Computed values

Formula; Symmetry; Case; Functional; Remark; Result; expt.
In₅GaP₆; P31m, trigonal; -; DFT (PBEsol); -; "directional harmonic mean hole mass ⟨1/mh*⟩⁻¹ 0.163 m₀; isotropic shear modulus μ (Hill approximation) 34.32 GPa; Young's modulus (Voigt–Reuss–Hill average) 88.35 GPa; C11 118.5 GPa; C12 49.67 GPa"; -
BaTiO₃; Amm2, orthorhombic; +2% uniaxial deformation along [010]; HSEsol; -; calculated Eg 3.92 eV; unstrained BaTiO3 (perovskite): band gap 3.4 eV (thermal gap (electron-hole ionisation enthalpy), extrapolated to 0 K)
BiSbSe₃; -; freestanding sheet; hybrid DFT (HSE06); -; calculated Eg 1.18 eV; -
α-quartz SiO₂; P3₂21, trigonal; -; MACE-MPA-0 (machine-learned potential); -; relative total energy (Cmcm phase taken as zero) -1.11 meV/atom; -
NbReS₂Te₂; Pmn2₁, orthorhombic; -; rev-vdW-DF2; -; cell volume per atom 22.2 Å³/atom; -
NiAs-type MoN; P63/mmc; +0.5% uniaxial strain along [0001]; MACE-MPA-0 (machine-learned potential); -; "strain energy 0.211 meV/atom; applied uniaxial stress (σ > 0 for tension) 1.307 GPa"; -
Pd₂Ni₅; C2/m, monoclinic; nonmagnetic calculation; DFT (PBEsol); -; "unit cell dimension a 8.061 Å; cell length b 3.564 Å; unit-cell edge length c 5.715 Å; theoretical density 10.35 g/cm3; average distance from each atom to its closest neighbor 2.511 Å"; -
GeSiO₄; Cmmm, orthorhombic; -; r2SCAN+rVV10; doubtful: it includes the strain energy of another functional's geometry; E_form -2.44 eV atom⁻¹; -